La8PdSn2 (C2/m), (001) surface, 19.3 Å film / DFT (PBEsol) / average distance from each atom to its closest neighbor: 3.095 Å / slab thickness between the outermost nuclei: 18.32 Å / shortest interatomic distance d_min: 2.776 Å
MoNi2, (001) film, about 8 Å thick ({0001} on the underlying hexagonal axes), with Cu for the outermost Ni / DFT (PBEsol) / average distance from each atom to its closest neighbor: 2.497 Å / thickness between the outermost atoms: 6.494 Å / d_NN between a substituted site and the rest of the film: 2.544 Å
rhombohedral NaAcPo₂ (R3̄m, no. 166), (112̄0) face, d_slab = 9.6 Å / HSE06 hybrid DFT / average distance from each atom to its closest neighbor: 3.238 Å / slab thickness between the outermost nuclei: 7.579 Å / shortest interatomic distance d_min: 3.195 Å
tetragonal Fe₄CoPt₃ (I4/mmm, no. 139), (100) face, d_slab = 3.8 Å / r2SCAN meta-GGA / average distance from each atom to its closest neighbor: 2.563 Å / slab thickness between the outermost nuclei: 2.232 Å / shortest interatomic distance d_min: 2.508 Å